Simulation summary

## Tl2Ba2CuO6 [I4/mmm], +0.75% biaxial strain in the (100) plane
DFT-PBE results
remark: doubtful
D(E) averaged from about 0.4 eV below to about 0.4 eV above E_F: 0.121 states/eV per atom
average in-plane stress (σ_xx + σ_yy)/2 (tensile > 0): 0.944 GPa
spin polarization near the Fermi level: -7.70 %

## La4Sb3 [I-43d, #220], -1.6% axial strain in the [111] direction
PW91 results
D(E) averaged from about 0.4 eV below to about 0.4 eV above E_F: 0.886 states/eV per atom

## Ta5B6 [Cmmm]
DFT (r2SCAN) results
D(E) averaged from about 0.4 eV below to about 0.4 eV above E_F: 0.238 states/eV per atom

## Y2Ni8GaAl [Cmmm, #65]
DFT (LDA) results
D(E) averaged from about 0.4 eV below to about 0.4 eV above E_F: 0.656 states/eV per atom

## ReMo3Se8 [Imm2, #44]
PBE+D3(BJ) results
D(E) averaged from about 0.4 eV below to about 0.4 eV above E_F: 0.229 states/eV per atom

## A7 antimony
DFT (r2SCAN) results
remark: doubtful
D(E) averaged from about 0.4 eV below to about 0.4 eV above E_F: 0.139 states/eV per atom

## Bi7AsS4 [P3m1, #156]
PBE+D3(BJ) results
D(E) averaged from about 0.4 eV below to about 0.4 eV above E_F: 0.346 states/eV per atom

## Ti4Se3Te5 [P3m1, #156], same cell size and shape as Mo4Se3Te5
DFT (LDA) results
D(E) averaged from about 0.4 eV below to about 0.4 eV above E_F: 0.809 states/eV per atom

## Nb2W2SSe7 [Pm, #6], +1% isotropic strain within the (001) plane
DFT-PBE results
D(E) averaged from about 0.4 eV below to about 0.4 eV above E_F: 0.441 states/eV per atom

## TiRuO4 [P21/c, #14], external pressure of 5 GPa
DFT-PBEsol results
D(E) averaged from about 0.4 eV below to about 0.4 eV above E_F: 0.640 states/eV per atom
spin polarization near the Fermi level: -11.78 %
maximum atom-resolved spin moment: 0.299 Bohr magnetons

## TaNbB2 [Cc, #9]
DFT-PBE results
D(E) averaged from about 0.4 eV below to about 0.4 eV above E_F: 0.218 states/eV per atom

## GaB5N3P3 [P3m1]
GFN1-xTB (tight binding) results
D(E) averaged from about 0.4 eV below to about 0.4 eV above E_F: 0.094 states/eV per atom

## Hf2ZrC3 [P21/m, #11]
DFT-PBE results
D(E) averaged from about 0.4 eV below to about 0.4 eV above E_F: 0.146 states/eV per atom

## MnGa4 [Im-3m, #229], +1.5% axial strain in the [111] direction
DFT-PBE results
remark: doubtful
D(E) averaged from about 0.4 eV below to about 0.4 eV above E_F: 0.351 states/eV per atom

## InCu3O2 [Pmma], at 16 GPa
DFT (r2SCAN) results
D(E) averaged from about 0.4 eV below to about 0.4 eV above E_F: 0.150 states/eV per atom

## Sn2SiGeSe8 [Pmmm, #47]
DFT-PBEsol results
D(E) averaged from about 0.4 eV below to about 0.4 eV above E_F: 0.429 states/eV per atom